Simulation summary

In experiments on MgCaC2O6 (R-3), the formation enthalpy is -2326.3 kJ/mol (dolomite, 298 K).
Q: What does r²SCAN give for dolomite (MgCaC2O6)?
A: The energy of formation is -2.35 eV/atom.